Calculated properties

With r²SCAN+D4, we obtain for NO₂I (P4bm) a volume per atom of 24.6 A^3/atom. With r2SCAN, we obtain for lutetium tantalate (I4₁/a) a density of 9.80 g cm⁻³, a ΔE vs. competing phases of 14 meV per atom and a cohesive energy E_c of 7.45 eV per atom. In the lab, LuTaO4 (phase not stated) shows a density of 9.75 g/cm³. Calculations on Ba₂Sc₂O₅ (P4/mmm) with PET-MAD, harmonic (on a structure that the potential relaxed and DFT didn't) yield a lowest Γ-point optical phonon frequency from a machine-learned potential (negative if imaginary) of 80 1/cm, an ω_max(Γ) (MLIP, no LO-TO splitting) of 729 1/cm, a lowest phonon frequency at cell-doubling wavevectors from a machine-learning potential (negative if imaginary) of 32 1/cm, an imaginary soft-mode frequency from an ML potential (most negative value, 0 if none) of 0 1/cm, a highest phonon frequency from a machine-learned interatomic potential of 783 1/cm and a mean phonon frequency ⟨ω⟩ (MLIP) of 277 1/cm. Calculations on sodium hexafluoroantimonate (Fm3̄m) with r2SCAN yield a density of 2.99 g cm⁻³ and a cohesive energy E_c of 3.84 eV per atom.